Simulation summary

r2SCAN+rVV10 predicts that InMe3 adsorbed on a free monolayer of MoS2 (undissociated, 0.72 molecules/nm²) has a closest bonding distance of adsorbate In to surface S of 3.05 Å.